Computed values

crystal & case & functional & distance from the F atom to its nearest neighbour, Y (charge +1) [Å] & displacement of the F atom from the lattice site (charge +1) [Å] & distance from the F atom to its nearest neighbour, Y (charge 0) [Å] & displacement of the F atom from the lattice site (charge 0) [Å] & distance from the F atom to its nearest neighbour, Y (charge -1) [Å] & displacement of the F atom from the lattice site (charge -1) [Å] \\
\hline
bixbyite yttrium oxide & fluorine on the oxygen site & HSE & 2.35 & 0.06 & 2.34 & 0.08 & 2.25 & 0.31 \\